Computed values

Nd4Ge3S12 in R3c
functional: r2SCAN
bulk over shear modulus: 3.73
longitudinal sound speed: 4.11 km/s
transverse sound speed: 1.83 km/s
mean sound speed: 2.06 km/s
Debye temperature: 216 K
minimum lattice thermal conductivity: 0.54 W/(m K)

FeHf in Pm-3m
functional: r2SCAN
remark: metallic, and in good metals electrons carry most of the heat
bulk over shear modulus: 1.85
longitudinal sound speed: 4.62 km/s
transverse sound speed: 2.59 km/s
mean sound speed: 2.88 km/s
Debye temperature: 345 K
minimum lattice thermal conductivity: 0.88 W/(m K)

SnNi2Tb2 in Immm
functional: r2SCAN
remark: metallic, and in good metals electrons carry most of the heat
bulk over shear modulus: 3.02
longitudinal sound speed: 3.87 km/s
transverse sound speed: 1.86 km/s
mean sound speed: 2.09 km/s
Debye temperature: 230 K
minimum lattice thermal conductivity: 0.58 W/(m K)

cesium hexachloroselenate in Fm-3m
functional: r²SCAN+rVV10
bulk over shear modulus: 1.77
longitudinal sound speed: 2.84 km/s
transverse sound speed: 1.61 km/s
mean sound speed: 1.79 km/s
Debye temperature: 173 K
minimum lattice thermal conductivity: 0.35 W/(m K)